DFT results

formula & space group & system & theory & result & expt. \\
\hline
Ag1 Au2 In1 & C2/m & - & BEEF-vdW & atomic volume 19.7 Å3/atom & - \\
Au1 Ga1 S2 & R-3m & - & GGA-PBEsol & atomic volume 19.8 Å3/atom & - \\
Al2 O3 & Cmc21 & +1% biaxial strain in the (001) plane & r²SCAN & a-axis length 9.773 Å; b-axis lattice constant 5.565 Å; unit-cell parameter c 4.900 Å; ρ 2.542 g/cc; average distance from each atom to its closest neighbor 1.728 Å; smallest first-neighbour distance of oxygen 1.688 Å & unstrained Al2 O3 (phase not stated): density 3.98 g/cm³ (single crystal, whisker) \\
antiperovskite Mg3NAs & Pm-3m & - & PBEsol0 & calculated smallest direct gap 3.001 eV & - \\